Computed values

With r²SCAN, we obtain for rhombohedral Cu₄Zn₅CoS₁₀ (R3m, no. 160) a shear modulus μ of 26 GPa and a Young's modulus of 71 GPa.

With r²SCAN, we obtain for cubic YMg₃Hf₁₂C₄N₁₂ (Im3̄m, no. 229) a shear modulus μ of 192 GPa and a Young's modulus of 457 GPa.

With r²SCAN, we obtain for cubic LaAl₃Sn₂O₈ (Pn3̄m, no. 224) a shear modulus μ of 44 GPa and a Young's modulus of 115 GPa.

With r2SCAN+U, we obtain for V2P2O7 (C2/c) a shear modulus μ of 66 GPa and a Young's modulus of 169 GPa.